crystal & symmetry & case & method & remark & result \\
\hline
Hf2Mo2C3 & No. 2 & point defect V_{C}[0] (next to 3 Hf and 3 Mo), 35-atom cell & rev-vdW-DF2 & - & DOS near E_F (about ±0.4 eV) 0.422 states/eV per atom \\
PdNiCu & No. 107 & - & hybrid DFT (HSE06) & doubtful: it includes the strain energy of another functional's geometry & ΔE_f -0.07 eV atom⁻¹ \\